Computed values

Crystal & Symmetry & System & Theory & Remark & Result \\
\hline
MoSi2-type Au2Al & - & under 12 GPa pressure & SevenNet-0 (machine-learned potential) & without LO-TO splitting & highest phonon wavenumber at q = 0 (without LO–TO splitting) 217 1/cm \\
2H-tungsten ditelluride & - & (0001) in-plane biaxial strain of -1.5% & vdW-DF2 & - & volume 29.1 Å³ per atom \\
YSc6AlN8 & C2/m & -0.8% uniaxial strain along [001] & PET-OMAD-S (machine-learned potential) & - & volume 11.2 Å³ per atom \\
Ba2ZrTiO6 & P4/mmm & -0.8% axial strain in the [110] direction & r²SCAN & - & strain energy per atom 0.830 meV per atom; uniaxial stress (tension positive) -2.149 GPa \\